Simulation summary

| compound | space group | system | method | remark | result |
|---|---|---|---|---|---|
| orthorhombic Ba2CO3Re | Immm | - | DFT-r2SCAN | - | volume per atom 15.7 Å3/atom |
| Bi3GaTe6 | P21/m | - | r2SCAN+rVV10 | - | total magnetic moment per atom 0.00 μB/atom |
| orthorhombic Ba2NO3Os | Cmcm | - | DFT-r2SCAN | - | enthalpy of formation -1.95 eV atom⁻¹ |
| Sc9C2S8 | P-1 | no spin | DFT-r2SCAN | - | volume per atom 17.0 Å3/atom |
| triclinic Al2CaS6Ta | P-1 | - | r2SCAN+rVV10 | - | theoretical smallest valence-to-conduction band separation at the same k-point 0.14 eV |
| SrNi(SeO4)2 | R-3 | - | r2SCAN+U | the magnetic order is undecided | max. atomic moment 1.73 μ_B; magnetization 0.15 T; energy of the lowest non-ferromagnetic order relative to the ferromagnetic state 0.0 meV per magnetic atom |
| monoclinic InNi2Sb3 | P21/m | - | r2SCAN+rVV10 | - | enthalpy of formation -0.19 eV atom⁻¹ |
| CoVWN4 | Imm2 | - | DFT-r2SCAN | - | total magnetic moment per atom 0.29 μB/atom |
| orthorhombic AgBi2Cd2Na3O | Immm | - | DFT-r2SCAN | - | enthalpy of formation -0.51 eV atom⁻¹ |
| trigonal Cl2MgS2Ti | P-3m1 | - | DFT-HSE06 | - | theoretical smallest valence-to-conduction band separation at the same k-point 1.32 eV |
| monoclinic GaMoN5Zr2 | Pm | - | DFT-r2SCAN | - | mass density 6.25 g/cm3; formation energy with respect to competing phases 137 meV atom⁻¹; cohesive energy 5.96 eV atom⁻¹; total density of states (TDOS) at EF 0.01 per eV per atom |
| hexagonal FeLaSi | P-6m2 | - | DFT-r2SCAN | - | mass density 5.54 g/cm3; formation energy with respect to competing phases 175 meV atom⁻¹; cohesive energy 4.79 eV atom⁻¹; total density of states (TDOS) at EF 0.55 per eV per atom |
| monoclinic Ti3N4 (trititanium tetranitride) | C2/m | - | DFT-r2SCAN | - | mass density 4.46 g/cm3; cohesive energy 6.38 eV atom⁻¹ |
| rhombohedral Hf2SiTa4W6 | R-3m | - | DFT-r2SCAN | - | bulk modulus B0 233 GPa |
| trigonal Fe2InNb | P3m1 | - | r2SCAN+rVV10 | the magnetic order is undecided | total magnetic moment per atom 0.53 μB/atom |
| cubic BiNb6W | F4132 | - | DFT-r2SCAN | - | mass density 10.62 g/cm3; formation energy with respect to competing phases -1 meV atom⁻¹; cohesive energy 6.14 eV atom⁻¹; total density of states (TDOS) at EF 0.89 per eV per atom |
| hexagonal Al2GeSb2 | P63/mmc | - | r2SCAN+rVV10 | - | mass density 4.70 g/cm3; formation energy with respect to competing phases 344 meV atom⁻¹; cohesive energy 3.27 eV atom⁻¹; total density of states (TDOS) at EF 0.13 per eV per atom |
| tetragonal Ca4NO4Sc | I4/mmm | - | r2SCANh | - | enthalpy of formation -2.94 eV atom⁻¹ |
| Cu4AuPO4 | P4/nmm | - | r2SCAN+rVV10 | - | mass density 6.60 g/cm3; formation energy with respect to competing phases 251 meV atom⁻¹; cohesive energy 4.40 eV atom⁻¹; total density of states (TDOS) at EF 0.40 per eV per atom |
| Hf2SiN4 | Fddd | - | DFT-r2SCAN | - | mass density 8.96 g/cm3; formation energy with respect to competing phases 101 meV atom⁻¹; cohesive energy 6.80 eV atom⁻¹ |
| monoclinic GeO4Tc | C2/m | - | DFT-r2SCAN | - | max. atomic moment 1.26 μ_B; magnetization 0.00 T; energy of the lowest non-ferromagnetic order relative to the ferromagnetic state -167 meV per magnetic atom |
| tetragonal CuNi4Pd4 | I4/mmm | - | DFT-PBEsol | the magnetic order is undecided | max. atomic moment 0.80 μ_B; magnetization 0.38 T; unsigned degree of spin polarisation at EF 64 %; energy of the lowest non-ferromagnetic order relative to the ferromagnetic state 0.0 meV per magnetic atom |
| hexagonal AsMn2Te | P-6m2 | (10-11) slab | DFT-r2SCAN | - | E_surf 0.54 J/m² |
| triclinic Fe2Na4O12OsRu | P-1 | - | r2SCAN+U | - | max. atomic moment 3.90 μ_B; magnetization 0.43 T; unsigned degree of spin polarisation at EF 100 %; energy of the lowest non-ferromagnetic order relative to the ferromagnetic state 26 meV per magnetic atom |
| cubic Ge3N4 (trigermanium tetranitride) | P-43m | (100) slab | DFT-r2SCAN | - | IP 5.61 eV |
| triclinic F6HgS2Si | P-1 | - | HSEsol | - | enthalpy of formation -2.06 eV atom⁻¹ |
| tetragonal Mo5NiP2 | P42 | - | r2SCAN+rVV10 | - | mass density 9.01 g/cm3; formation energy with respect to competing phases 39 meV atom⁻¹; cohesive energy 5.62 eV atom⁻¹; total density of states (TDOS) at EF 0.56 per eV per atom |
| triclinic C2Cr3Mg2O12Sc | P1 | - | DFT-r2SCAN | - | mass density 3.83 g/cm3; formation energy with respect to competing phases 71 meV atom⁻¹; cohesive energy 5.79 eV atom⁻¹ |
| MnIr3 | P63/mmc | (10-10) surface | DFT-r2SCAN | - | E_surf 2.43 J/m² |
| hexagonal As3Cr2Y | P63/mcm | - | r2SCAN+rVV10 | - | volume per atom 19.4 Å3/atom |
| Ti2MnCo | Fm-3m | (210) surface | DFT-r2SCAN | - | workfunction 3.87 eV |
| trigonal Al3As2GaNi2 | P3m1 | no spin | DFT-r2SCAN | - | enthalpy of formation -0.33 eV atom⁻¹ |